Task: estimate the DFT-r2SCAN result for RhMg (Pm-3m) (in the RhAl lattice).
Answer: B0 208 GPa

Q: What does PET-MAD-S 1.6 (machine-learned potential) give for CdHgMg3Se5 (Imm2)?
A: The B0 is 47 GPa.

Q: What does DFT-PBEsol give for Al2AsSb (P-4m2)?
A: The B0 is 62 GPa.

Q: What does MACE-MPA-0 (machine-learned potential) give for YLuSi2O7 (C2/m)?
A: The B0 is 142 GPa.

Task: estimate the MACE-MPA-0 (machine-learned potential) result for BiAlSe3 (R3c).
Answer: B0 45 GPa

Task: estimate the MACE-MPA-0 (machine-learned potential) result for Li3Pb (Fm-3m).
Answer: B0 22 GPa

Task: estimate the rigid-ion Morse (force field) result for Ruddlesden-Popper Sr2ZrO4 (I4/mmm) (at 4 GPa).
Answer: B0 142 GPa

Q: What does DFT-r2SCAN give for Heusler TiCo2Mn (remark: doubtful)?
A: The B0 is 167 GPa.

Task: estimate the DFT-PBEsol result for Sn2GeN4 (P21/m).
Answer: B0 136 GPa

Task: estimate the GFN1-xTB (tight binding) result for TaMo3S8 (Imm2) (remark: doubtful: it relaxed to a cell whose proportions differ from the given one's by over 8%).
Answer: B0 56 GPa

Q: What does MACE-MPA-0+D3(BJ) (machine-learned potential) give for Li3PSeS3 (Ama2)?
A: The B0 is 34 GPa.

Q: What does DFT-PBE give for Al4Sb3Bi (P-4m2) (on the lattice of Ga4Sb3Bi)?
A: The B0 is 47 GPa.